Computed values

[HSE06] PuGe2 in No. 15, uniaxial strain ε = +2.25% along [001]: computed E_gap = 0.00 eV